DFT results

We ran LDA on Rb$_{2}$SnBr$_{3}$I$_{3}$ (Fmm2) and found that its ΔE$_{f}$ is -1.34 eV per atom.

We ran PBE on MgCd$_{2}$S$_{2}$Se (P3m1) and found that its ΔE$_{f}$ is -0.85 eV per atom.